DFT results

compound & space group & system & theory & remark & result \\
\hline
HfSnO4 & Cmmm & +2% uniaxial strain along [010] & MACE-MPA-0 (machine-learned potential) & - & energy relative to the unstrained cell 5.376 meV/atom; uniaxial stress, positive in tension 6.693 GPa \\
TaNbAsP & Pmm2 & +1.5% biaxial strain in the (001) plane, other dimensions held & MACE-MPA-0 (machine-learned potential) & - & energy relative to the unstrained cell 10.96 meV/atom; mean in-plane stress, positive in tension 6.716 GPa \\
monoclinic GaAlO$_{3}$ & C2/m & (001) biaxial strain, ε = -1% & PET-MAD-S 1.6 (machine-learned potential) & - & energy relative to the unstrained cell 2.452 meV/atom; mean in-plane stress, positive in tension -3.968 GPa \\
α-cristobalite SiO$_{2}$ & P4$_{1}$2$_{1}$2 & [110] axis strained uniaxially by -1% & BKS (force field) & - & energy relative to the unstrained cell 0.246 meV/atom; uniaxial stress, positive in tension -0.579 GPa \\
Hf2Ni2Al & P4/mbm & -0.8% biaxial strain in the (001) plane & PET-MAD-S 1.6 (machine-learned potential) & - & energy relative to the unstrained cell 1.169 meV/atom; mean in-plane stress, positive in tension -1.494 GPa \\
tetragonal Hf$_{2}$Nb$_{2}$CrN$_{5}$ & I4/mmm & +2.4% (001) biaxial strain, out-of-plane dimension fixed & DFT (PBEsol) & doubtful & energy relative to the unstrained cell 24.20 meV/atom \\
trigonal In$_{6}$As$_{5}$N & P31m & (0001) biaxial strain, ε = -1.2% & GFN1-xTB (tight binding) & - & energy relative to the unstrained cell 2.108 meV/atom; mean in-plane stress, positive in tension -1.098 GPa \\
wittichenite Cu$_{3}$BiS$_{3}$ & - & -3.6% (100) biaxial strain, out-of-plane dimension fixed & PET-OMAD-S+D3(BJ) (machine-learned potential) & - & energy relative to the unstrained cell 20.30 meV/atom; mean in-plane stress, positive in tension -5.689 GPa \\
cubic Ti$_{2}$C & - & (110) biaxial strain, ε = -1.6% & PET-MAD-S 1.6 (machine-learned potential) & - & energy relative to the unstrained cell 6.490 meV/atom; mean in-plane stress, positive in tension -4.863 GPa \\
rhombohedral TiSi$_{4}$C$_{5}$ & R3m & (11-20) biaxial strain, ε = +2.4% & DFT (PBE) & - & energy relative to the unstrained cell 18.05 meV/atom; mean in-plane stress, positive in tension 10.68 GPa \\
rhombohedral SrCu$_{2}$Ga & R-3m & [0001] axis strained uniaxially by -0.5% & PET-MAD-S 1.6 (machine-learned potential) & - & energy relative to the unstrained cell 0.155 meV/atom; uniaxial stress, positive in tension -0.475 GPa \\
cubic KTaO$_{3}$ & Pm-3m & under uniaxial strain of +3% in the [110] direction, other dimensions fixed & DFT (PBEsol) & - & energy relative to the unstrained cell 11.79 meV/atom; uniaxial stress, positive in tension 10.10 GPa \\
orthorhombic SrSi$_{6}$N$_{8}$ & Imm2 & [001] axis strained uniaxially by -4.5% & PET-OMat-S (machine-learned potential) & - & energy relative to the unstrained cell 25.15 meV/atom; uniaxial stress, positive in tension -14.53 GPa \\
rhombohedral Pt$_{3}$NiAl$_{4}$ & R3 & (0001) biaxial strain, ε = -0.5% & PET-OMAD-S (machine-learned potential) & - & energy relative to the unstrained cell 0.623 meV/atom; mean in-plane stress, positive in tension -1.444 GPa \\
rhombohedral NaAgClBr & R3m & (0001) biaxial strain, ε = -1.5% & DFT (PBEsol) & - & energy relative to the unstrained cell 1.532 meV/atom; mean in-plane stress, positive in tension -0.656 GPa \\
trigonal Ga$_{2}$NAs & P3m1 & [11-20] axis strained uniaxially by -1% & MACE-MPA-0 (machine-learned potential) & - & energy relative to the unstrained cell 0.381 meV/atom; uniaxial stress, positive in tension -0.691 GPa \\
tetragonal Ca$_{2}$Cu$_{6}$P$_{5}$ & I4/mmm & (001) biaxial strain, ε = -2% & PET-OMat-S (machine-learned potential) & - & energy relative to the unstrained cell 5.381 meV/atom; mean in-plane stress, positive in tension -2.940 GPa \\
monoclinic HfIr$_{2}$NiSi$_{4}$ & Pm & (010) biaxial strain, ε = -1.6% & PET-MAD-S 1.6 (machine-learned potential) & - & energy relative to the unstrained cell 5.734 meV/atom; mean in-plane stress, positive in tension -3.806 GPa \\
rhombohedral TaCu & R-3m & (0001) biaxial strain, ε = +1.5% & DFT (PBEsol) & doubtful & energy relative to the unstrained cell 7.002 meV/atom \\
trigonal Al$_{3}$NP$_{2}$ & P3m1 & (0001) biaxial strain, ε = +1.5% & DFT (PBE) & - & energy relative to the unstrained cell 4.581 meV/atom; mean in-plane stress, positive in tension 2.814 GPa \\
Li2La2Ti3O10 & I4/mmm & +2% biaxial strain in the (110) plane & DFT (PBEsol) & - & energy relative to the unstrained cell 6.284 meV/atom; mean in-plane stress, positive in tension 4.673 GPa \\
tetragonal ZrMoC$_{2}$ & P4/mmm & [001] axis strained uniaxially by +1.5% & PET-OMAD-S (machine-learned potential) & - & energy relative to the unstrained cell 4.110 meV/atom; uniaxial stress, positive in tension 7.433 GPa \\
rhombohedral ordered Mg$_{0.5}$Zn$_{0.5}$O & R3m & (0001) biaxial strain, ε = -4.5% & PET-MAD-S 1.6+D3(BJ) (machine-learned potential) & - & energy relative to the unstrained cell 40.35 meV/atom; mean in-plane stress, positive in tension -12.84 GPa \\
γ-Nb4N3 & I4/mmm & -2.4% biaxial strain in the (001) plane & PET-OMAD-S (machine-learned potential) & - & energy relative to the unstrained cell 27.88 meV/atom; mean in-plane stress, positive in tension -16.93 GPa \\
monoclinic ordered Sn$_{0.625}$Si$_{0.375}$ & Cm & shear strain of +2.25% between the [010] and [001] directions & optB88-vdW & - & energy relative to the unstrained cell 1.413 meV/atom; shear stress 0.679 GPa \\
PbSnO2 & - & sheet, +0.5% uniaxial strain in its plane, at right angles to a shortest lattice vector & DFT (PBE) & - & energy relative to the unstrained cell 0.022 meV/atom; uniaxial stress, positive in tension 0.057 N/m \\
monoclinic InAl$_{2}$N$_{3}$ & Cm & (010) biaxial strain, ε = +1% & SevenNet-l3i5 (machine-learned potential) & - & energy relative to the unstrained cell 2.483 meV/atom; mean in-plane stress, positive in tension 3.216 GPa \\
trigonal MoSnSi & P3$_{2}$12 & (0001) biaxial strain, ε = -1% & MACE-MPA-0 (machine-learned potential) & - & energy relative to the unstrained cell 2.575 meV/atom; mean in-plane stress, positive in tension -2.634 GPa \\
rhombohedral SrMgSe$_{2}$ & R-3m & (0001) biaxial strain, ε = -1.5% & PET-MAD-S 1.6 (machine-learned potential) & - & energy relative to the unstrained cell 3.829 meV/atom; mean in-plane stress, positive in tension -1.658 GPa \\
trigonal Na$_{3}$BrI$_{2}$ & P-3m1 & (0001) biaxial strain, ε = +1% & DFT (PBEsol) & - & energy relative to the unstrained cell 0.533 meV/atom; mean in-plane stress, positive in tension 0.285 GPa \\
rhombohedral LaAgO$_{2}$ & R-3m & [0001] axis strained uniaxially by +1% & DFT-LDA & - & energy relative to the unstrained cell 0.895 meV/atom; uniaxial stress, positive in tension 1.538 GPa \\
monoclinic PdNi$_{7}$Si$_{8}$ & Cm & (001) biaxial strain, ε = -1% & MACE-MPA-0 (machine-learned potential) & - & energy relative to the unstrained cell 1.902 meV/atom; mean in-plane stress, positive in tension -2.481 GPa \\